Calculated properties

SnTiO3 (Amm2), at a pressure of 2.5 GPa by PET-OMAD-S (machine-learned potential) -> volume 12.1 Å³ per atom